Computed values

tungsten carbide (space group P-6m2), free-standing 4.97 nm thick (0001) film, 35 atomic planes, both outermost planes W, [11-20] transport at 300 K; DFT-r2SCAN (remark: not checked against measurements); ballistic conductance per width 18.4 G₀/nm; ballistic conductance per cross-sectional area 0.287 ×10¹⁵ S/m²; ratio to the bulk's ballistic conductance per area 1.09; ratio to the bulk's conductivity (at the same constant relaxation time) 1.06
Ir (space group Fm-3m), free-standing 0.68 nm thick (110) film, 5 atomic layers, with 9.5 N atoms/nm² adsorbed in an ordered layer on the top face, 300 K, current along [1-10]; PBEsol + non-self-consistent spin-orbit coupling on rescaled r²SCAN geometries (remark: not checked against measurements); ballistic conductance per width 10.9 G₀/nm; ballistic conductance per cross-sectional area 1.24 ×10¹⁵ S/m²; ratio to the bulk's ballistic conductance per area 0.639; ratio to the bulk's conductivity (at the same constant relaxation time) 0.401
Al3Sc (space group Pm-3m), free-standing 0.72 nm thick (110) film, 5 atomic layers, both faces Al-terminated, with 4.2 F atoms/nm² adsorbed in an ordered layer on the top face, 300 K, current along [001]; RPBE on rescaled r²SCAN geometries (remark: not checked against measurements); ballistic conductance per width 6.24 G₀/nm; ballistic conductance per cross-sectional area 0.662 ×10¹⁵ S/m²; ratio to the bulk's ballistic conductance per area 1.15; ratio to the bulk's conductivity (at the same constant relaxation time) 0.788; ratio to the clean film's ballistic conductance (along the same crystal direction) 0.854
Rh (space group Fm-3m), free-standing 0.27 nm thick (110) film, 2 atomic layers, 300 K, current along [001]; PBEsol on rescaled r²SCAN geometries (remark: not checked against measurements); ballistic conductance per width (Fermi level shifted by -0.2 eV) 4.73 G₀/nm; ballistic conductance per width (Fermi level shifted by -0.1 eV) 4.57 G₀/nm; ballistic conductance per width (Fermi level shifted by +0.1 eV) 5.58 G₀/nm; ballistic conductance per width (Fermi level shifted by +0.2 eV) 6.25 G₀/nm
Cu (space group Fm-3m), free-standing 0.72 nm thick (100) film, 4 atomic layers, with 7.8 H atoms/nm² adsorbed in an ordered layer on the top face, 300 K, current along [011]; RPBE on rescaled r²SCAN geometries (remark: not checked against measurements); ballistic conductance per width 5.64 G₀/nm; ballistic conductance per cross-sectional area 0.595 ×10¹⁵ S/m²; ratio to the bulk's ballistic conductance per area 0.532; ratio to the bulk's conductivity (at the same constant relaxation time) 0.343; ratio to the clean film's ballistic conductance (along the same crystal direction) 0.528
CoSi2 (space group Fm-3m), free-standing 3.07 nm thick (111) film, 30 atomic layers, both faces Si-terminated and cut 0.77 Å above the next Co layer, with 8.2 O atoms/nm² adsorbed in an ordered layer on the top face, 300 K, current along [10-1]; PBEsol on rescaled r²SCAN geometries (remark: not checked against measurements); ballistic conductance per width (Fermi level shifted by -0.2 eV) 32.5 G₀/nm; ballistic conductance per width (Fermi level shifted by -0.1 eV) 31.1 G₀/nm; ballistic conductance per width (Fermi level shifted by +0.1 eV) 27.9 G₀/nm; ballistic conductance per width (Fermi level shifted by +0.2 eV) 26.1 G₀/nm
nickel monoaluminide (space group Pm-3m), free-standing 0.4 nm thick (110) film, 2 atomic layers thick, [1-10] transport direction, T = 300 K; DFT-r2SCAN (remark: not checked against measurements); ballistic conductance per width 7.34 G₀/nm; ballistic conductance per cross-sectional area 1.40 ×10¹⁵ S/m²; ratio to the bulk's ballistic conductance per area 1.37; ratio to the bulk's conductivity (at the same constant relaxation time) 1.39
Co (space group P63/mmc), free-standing 0.2 nm thick (0001) film, 1 atomic layer, 300 K, current along [1-100]; r²SCAN on rescaled PBEsol geometries (remark: not checked against measurements); ballistic conductance per width (Fermi level shifted by -0.2 eV) 6.15 G₀/nm; ballistic conductance per width (Fermi level shifted by -0.1 eV) 6.40 G₀/nm; ballistic conductance per width (Fermi level shifted by +0.1 eV) 5.74 G₀/nm; ballistic conductance per width (Fermi level shifted by +0.2 eV) 5.62 G₀/nm
molybdenum (space group Im-3m), free-standing 0.91 nm thick (111) film, 10 atomic layers thick, [1-21] transport direction, T = 300 K; PBEsol + non-self-consistent spin-orbit coupling on rescaled r²SCAN geometries (remark: not checked against measurements); ballistic conductance per width (Fermi level shifted by -0.2 eV) 8.18 G₀/nm; ballistic conductance per width (Fermi level shifted by -0.1 eV) 7.35 G₀/nm; ballistic conductance per width (Fermi level shifted by +0.1 eV) 6.74 G₀/nm; ballistic conductance per width (Fermi level shifted by +0.2 eV) 5.70 G₀/nm
ruthenium (space group P6₃/mmc), free-standing 0.21 nm thick (0001) film, thickness 1 ML, temperature 300 K, current direction [1-100]; RPBE on rescaled r²SCAN geometries (remark: not checked against measurements); ballistic conductance per width 8.83 G₀/nm; ballistic conductance per cross-sectional area 3.18 ×10¹⁵ S/m²; ratio to the bulk's ballistic conductance per area 2.30; ratio to the bulk's conductivity (at the same constant relaxation time) 2.71; share of the ballistic conductance in the majority spin channel 38 %
Ta (space group Im-3m), free-standing 0.94 nm thick (110) film, 4 atomic layers, 300 K, current along [1-1-1]; PBEsol + non-self-consistent spin-orbit coupling on rescaled r²SCAN geometries (remark: not checked against measurements); ballistic conductance per width (Fermi level shifted by -0.2 eV) 18.0 G₀/nm; ballistic conductance per width (Fermi level shifted by -0.1 eV) 17.3 G₀/nm; ballistic conductance per width (Fermi level shifted by +0.1 eV) 15.1 G₀/nm; ballistic conductance per width (Fermi level shifted by +0.2 eV) 13.9 G₀/nm
molybdenum disilicide (space group I4/mmm), free-standing 1.95 nm thick (001) film, [010] transport at 300 K, 15 atomic layers, two Si-terminated surfaces with an as-cut outer Si–Mo interlayer distance of 1.29 Å; DFT-r2SCAN (remark: not checked against measurements); ballistic conductance per width (Fermi level shifted by -0.2 eV) 5.86 G₀/nm; ballistic conductance per width (Fermi level shifted by -0.1 eV) 4.87 G₀/nm; ballistic conductance per width (Fermi level shifted by +0.1 eV) 5.12 G₀/nm; ballistic conductance per width (Fermi level shifted by +0.2 eV) 5.69 G₀/nm
TiN (space group Fm-3m), free-standing 2.96 nm thick (100) film, 14 atomic layers, 300 K, current along [011]; DFT-r2SCAN (remark: not checked against measurements); ballistic conductance per width 46.1 G₀/nm; ballistic conductance per cross-sectional area 1.20 ×10¹⁵ S/m²; ratio to the bulk's ballistic conductance per area 0.958; ratio to the bulk's conductivity (at the same constant relaxation time) 0.924
molybdenum phosphide (space group P-6m2), free-standing 1.12 nm thick (10-10) film, 8 atomic layers thick, different top and bottom surfaces, ordered adsorption of N (9.7 atoms/nm²) on the P-terminated top only, conduction along [1-210] at 300 K; RPBE on rescaled r²SCAN geometries (remark: not checked against measurements); ballistic conductance per width (Fermi level shifted by -0.2 eV) 9.65 G₀/nm; ballistic conductance per width (Fermi level shifted by -0.1 eV) 9.18 G₀/nm; ballistic conductance per width (Fermi level shifted by +0.1 eV) 8.20 G₀/nm; ballistic conductance per width (Fermi level shifted by +0.2 eV) 7.93 G₀/nm
tantalum nitride (space group P-6m2), free-standing 0.72 nm thick (0001) film, 5 atomic layers, Ta-terminated on both sides, ordered Cl adlayer of 6.7 atoms/nm² on the top surface, T = 300 K, transport along [11-20]; PBEsol + non-self-consistent spin-orbit coupling on rescaled r²SCAN geometries (remark: not checked against measurements; a slightly lower magnetic state may exist; the adsorbed atoms are so close that they probably repel and overlap); ballistic conductance per width 4.32 G₀/nm; ballistic conductance per cross-sectional area 0.467 ×10¹⁵ S/m²; ratio to the bulk's ballistic conductance per area 24.6; ratio to the bulk's conductivity (at the same constant relaxation time) 21.6
ruthenium aluminide (space group Pm-3m), free-standing 0.75 nm thick (100) film, 5 atomic layers, Al-terminated on both sides, ordered N adlayer of 5.6 atoms/nm² on the top surface, T = 300 K, transport along [011]; DFT-r2SCAN (remark: not checked against measurements; the adsorbed layer is unstable against desorbing as molecules); ballistic conductance per width (Fermi level shifted by -0.2 eV) 8.06 G₀/nm; ballistic conductance per width (Fermi level shifted by -0.1 eV) 7.48 G₀/nm; ballistic conductance per width (Fermi level shifted by +0.1 eV) 6.24 G₀/nm; ballistic conductance per width (Fermi level shifted by +0.2 eV) 5.47 G₀/nm